Simulation summary

- Ba2MgF6 (P-3m1), neutral O interstitial, 27-atom cell, from the pure elements: DFT (LDA) (remark: doubtful: it includes the strain energy of another functional's geometry) energy of formation 2.52 eV
- VPd14Al (No. 123), neutral vanadium-on-Pd antisite defect (site 4 of 5), 32-atom cell, from the pure elements: MS-PBEl (remark: doubtful: it includes the strain energy of another functional's geometry) energy of formation -0.90 eV
- V5MnSi2 (No. 115), neutral vanadium-on-Mn antisite defect, 32-atom cell, from the pure elements: DFT-HSE06 (remark: doubtful: it includes the strain energy of another functional's geometry) energy of formation -1.30 eV
- Ti2Ga (No. 139), neutral Ti-on-Ga antisite defect, 27-atom cell, Ga-rich: r2SCAN+SOC energy of formation 1.84 eV
- PtAl4Si (P4/mmm), neutral Pt-on-Al antisite, 24-atom cell, from the pure elements: PET-OMat-S (machine-learned potential) energy of formation -0.53 eV
- Y2MnS4 (No. 36), neutral Y vacancy (7-fold site), 28-atom cell, from the pure elements: GAM (remark: not the ground state; doubtful: it includes the strain energy of another functional's geometry) energy of formation 6.43 eV
- SrAg3Ga9 (P-1), neutral Ga vacancy (10-fold site), 26-atom cell, from the pure elements: PBEsol+D3(BJ) (remark: doubtful: it includes the strain energy of another functional's geometry) energy of formation 0.34 eV
- Nb3Mn5Co3Al (No. 156), neutral Mn vacancy (next to 3 Co, 3 Mn and 6 Nb), 36-atom cell, from the pure elements: PET-OMat-S (machine-learned potential) energy of formation 2.43 eV
- IrAu2Zn5 (C2/m), neutral B interstitial, 32-atom cell, from the pure elements: vdW-DF2 (remark: doubtful: it includes the strain energy of another functional's geometry) energy of formation 2.70 eV
- RbKMgH4 (No. 107), neutral K interstitial, 63-atom cell, from the pure elements: DFT-r2SCAN energy of formation 3.02 eV
- SrCa2Zn2Si2 (No. 166), neutral Ca interstitial, 28-atom cell, from the pure elements: PET-OMat-S (machine-learned potential) energy of formation 1.51 eV
- In4GaAl3N8 (No. 8), neutral N vacancy (site 3 of 8), 32-atom cell, from the pure elements: DFT-PBEsol energy of formation 3.73 eV
- Ag5Al3 (No. 8), neutral H interstitial, 32-atom cell, Ag-rich: PET-OMAD-S (machine-learned potential) energy of formation 0.63 eV
- Nb2W3Mo2 (No. 166), neutral W vacancy (next to 1 Mo, 3 Nb and 4 W), 28-atom cell, from the pure elements: DFT-HSE06 (remark: doubtful: it includes the strain energy of another functional's geometry) energy of formation 4.90 eV
- In2GaP2As (P-3m1), neutral P vacancy, 24-atom cell, from the pure elements: mBEEF (remark: doubtful: it includes the strain energy of another functional's geometry) energy of formation -0.31 eV
- Sc4ZrCu5 (No. 123), neutral Sc-on-Zr antisite defect, 40-atom cell, from the pure elements: DFT-PBEsol energy of formation -0.29 eV
- Ga2Al4P3As3 (No. 6), neutral Al vacancy (site 1 of 4), 24-atom cell, from the pure elements: DFT-r2SCAN energy of formation 4.74 eV
- Pt9InSn2 (No. 123), neutral Pt vacancy (site 3 of 4), 24-atom cell, from the pure elements: DFT-PBEsol energy of formation 1.24 eV
- HfTa4VC4 (R-3m), neutral V vacancy, 40-atom cell, from the pure elements: r2SCAN+D3(BJ)-ATM+SOC (remark: doubtful: it includes the strain energy of another functional's geometry) energy of formation 4.91 eV
- HfPt6Ag (No. 123), neutral Ag-on-Pt antisite defect (next to 2 Ag, 2 Hf and 8 Pt), 32-atom cell, from the pure elements: PET-OMat-S (machine-learned potential) energy of formation 0.56 eV
- BaSrPt8B2 (P6/mmm), neutral Pt vacancy (13-fold site), 36-atom cell, from the pure elements: DFT-PBEsol energy of formation 1.95 eV
- La2Ir3CuAl4 (No. 21), neutral Al interstitial, 30-atom cell, from the pure elements: r2SCAN+SOC (remark: doubtful: it includes the strain energy of another functional's geometry) energy of formation 1.39 eV
- BaTi2AlO6 (No. 8), neutral Ti vacancy (5-fold site), 30-atom cell, from the pure elements: DFT-PBEsol energy of formation 4.60 eV
- ordered Sn0.25Si0.75 (No. 115), neutral Si vacancy (site 3 of 5), 24-atom cell, Sn-rich: DFT-r2SCAN energy of formation 2.61 eV